First-principles data

ferroelectric LiNbO3 (space group R3c), Cu on Nb's site / HSE06 hybrid DFT (remark: this method missed its lab check on levels) / zero phonon line (electron capture at charge -2) 3.02 eV / relaxation energy (electron capture at charge -2) 1.07 eV / mean phonon energy (electron capture at charge -2) 82 meV / lower bound on the Huang Rhys factor (electron capture at charge -2) 13.1 / classical barrier to nonradiative capture (electron capture at charge -2) 0.89 eV / emission peak if radiative (electron capture at charge -2) 1.95 eV
ferroelectric lithium tantalate, Fe<sub>i</sub> / DD-RSH-CAM (remark: a lower state may be missing; the guest may have taken a host atom's site; this method missed its lab check on levels) / zero phonon line (hole capture at charge +2) 4.24 eV / relaxation energy (hole capture at charge +2) 1.22 eV / mean phonon energy (hole capture at charge +2) 71 meV / lower bound on the Huang Rhys factor (hole capture at charge +2) 17.1 / classical barrier to nonradiative capture (hole capture at charge +2) 1.87 eV / emission peak if radiative (hole capture at charge +2) 3.02 eV
Al<sub>3</sub>InP<sub>4</sub> (space group P-43m, no. 215), Zr<sub>In</sub>, atomically ordered alloy / r²SCAN with HSE06 band edges + a polaron self-interaction correction (remark: this method missed its lab check on levels) / zero phonon line (hole capture at charge 0) 1.65 eV / relaxation energy (hole capture at charge 0) 0.13 eV / emission width at 300 K (hole capture at charge 0) 0.19 eV
hafnium silicate (space group I4<sub>1</sub>/amd, no. 141), Pd<sub>Si</sub> / r²SCAN with HSE06 band edges / zero phonon line (hole capture at charge -2) 3.84 eV / relaxation energy (hole capture at charge -2) 0.98 eV / mean phonon energy (hole capture at charge -2) 66 meV / lower bound on the Huang Rhys factor (hole capture at charge -2) 14.7 / classical barrier to nonradiative capture (hole capture at charge -2) 2.10 eV / emission width at 300 K (hole capture at charge -2) 0.65 eV
wurtzite cadmium selenide, K<sub>Cd</sub> / r²SCAN+rVV10 with HSE06 band edges + a polaron self-interaction correction (remark: this method missed its lab check on levels) / zero phonon line (electron capture at charge 0) 1.06 eV / relaxation energy (electron capture at charge 0) 0.28 eV / mean phonon energy (electron capture at charge 0) 16 meV / lower bound on the Huang Rhys factor (electron capture at charge 0) 17.1 / classical barrier to nonradiative capture (electron capture at charge 0) 0.56 eV / emission width at 300 K (electron capture at charge 0) 0.29 eV
Mg3CdTe4 (space group P-43m), Rh on Cd's site, an ordered alloy / HSE06 hybrid DFT / zero phonon line (hole capture at charge -1) 1.75 eV / relaxation energy (hole capture at charge -1) 0.31 eV / mean phonon energy (hole capture at charge -1) 22 meV / lower bound on the Huang Rhys factor (hole capture at charge -1) 14.1 / classical barrier to nonradiative capture (hole capture at charge -1) 1.68 eV / emission peak if radiative (hole capture at charge -1) 1.44 eV
MgZnO2 (space group Pmc21), As on Mg's site, an ordered alloy / r²SCAN with HSE06 band edges (remark: an unsure finite-size correction) / zero phonon line (hole capture at charge +2) 2.08 eV / relaxation energy (hole capture at charge +2) 1.56 eV / mean phonon energy (hole capture at charge +2) 65 meV / lower bound on the Huang Rhys factor (hole capture at charge +2) 24.1 / classical barrier to nonradiative capture (hole capture at charge +2) 0.04 eV
cubic lanthanum oxide (space group Ia-3, no. 206), Pd<sub>La</sub>, Wyckoff 8a site, 6-fold coordinated by O, mean neighbour distance 2.45 Å / r²SCAN with HSE06 band edges (remark: a charge may not be stable) / zero phonon line (electron capture at charge 0) 2.75 eV / relaxation energy (electron capture at charge 0) 1.26 eV / mean phonon energy (electron capture at charge 0) 42 meV / lower bound on the Huang Rhys factor (electron capture at charge 0) 30.0 / classical barrier to nonradiative capture (electron capture at charge 0) 0.44 eV / emission width at 300 K (electron capture at charge 0) 0.66 eV
Al<sub>3</sub>InAs<sub>4</sub> (space group P-43m, no. 215), Fe<sub>Al</sub>, atomically ordered alloy / HSE06 hybrid DFT (remark: this method missed its lab check on levels) / zero phonon line (electron capture at charge 0) 1.50 eV / relaxation energy (electron capture at charge 0) 0.12 eV / emission peak if radiative (electron capture at charge 0) 1.38 eV / emission width at 300 K (electron capture at charge 0) 0.19 eV
cristobalite-like germanium diselenide (space group I-42d, no. 122), Sb<sub>Ge</sub> / DD-RSH-CAM (remark: a charge may not be stable; this method missed its lab check on levels) / zero phonon line (hole capture at charge 0) 1.43 eV / relaxation energy (hole capture at charge 0) 0.76 eV / mean phonon energy (hole capture at charge 0) 15 meV / lower bound on the Huang Rhys factor (hole capture at charge 0) 49.6 / classical barrier to nonradiative capture (hole capture at charge 0) 0.15 eV / emission peak if radiative (hole capture at charge 0) 0.67 eV
rhombohedral barium titanate, Ag<sub>i</sub> / r²SCAN with HSE06 band edges (remark: a lower state may be missing) / zero phonon line (hole capture at charge +1) 2.05 eV / relaxation energy (hole capture at charge +1) 1.15 eV / classical barrier to nonradiative capture (hole capture at charge +1) 0.18 eV
alpha-tin monoxide, Ru<sub>i</sub> / DD-RSH-CAM (remark: an unsure finite-size correction; a lower state may be missing; a charge may not be stable; this method missed its lab check on levels) / zero phonon line (hole capture at charge +1) 0.34 eV / classical barrier to nonradiative capture (hole capture at charge +1) 0.03 eV
Al8SbAs7 (space group F-43m), Au on Al's site, an ordered alloy, on the 16e site with 3 As + 1 Sb neighbours at a mean 2.49 Å / r²SCAN with HSE06 band edges / zero phonon line (electron capture at charge 0) 0.96 eV / relaxation energy (electron capture at charge 0) 0.13 eV / mean phonon energy (electron capture at charge 0) 33 meV / lower bound on the Huang Rhys factor (electron capture at charge 0) 3.8 / classical barrier to nonradiative capture (electron capture at charge 0) 1.38 eV / emission width at 300 K (electron capture at charge 0) 0.20 eV
t-hafnium oxide, Ag<sub>Hf</sub> / r²SCAN with HSE06 band edges / zero phonon line (electron capture at charge -2) 3.93 eV / relaxation energy (electron capture at charge -2) 1.31 eV / mean phonon energy (electron capture at charge -2) 52 meV / lower bound on the Huang Rhys factor (electron capture at charge -2) 25.1 / classical barrier to nonradiative capture (electron capture at charge -2) 1.31 eV / emission width at 300 K (electron capture at charge -2) 0.70 eV
HZO (space group P-1, no. 2), Ag<sub>Zr</sub>, atomically ordered alloy / DD-RSH-CAM / zero phonon line (hole capture at charge -3) 3.45 eV / relaxation energy (hole capture at charge -3) 1.22 eV / mean phonon energy (hole capture at charge -3) 59 meV / lower bound on the Huang Rhys factor (hole capture at charge -3) 20.7 / classical barrier to nonradiative capture (hole capture at charge -3) 1.02 eV / emission peak if radiative (hole capture at charge -3) 2.23 eV
anatase (titanium dioxide), Y<sub>Ti</sub> / r²SCAN with HSE06 band edges (remark: this method missed its lab check on levels) / zero phonon line (electron capture at charge 0) 2.79 eV / relaxation energy (electron capture at charge 0) 1.37 eV / mean phonon energy (electron capture at charge 0) 56 meV / lower bound on the Huang Rhys factor (electron capture at charge 0) 24.4 / classical barrier to nonradiative capture (electron capture at charge 0) 0.37 eV / emission width at 300 K (electron capture at charge 0) 0.73 eV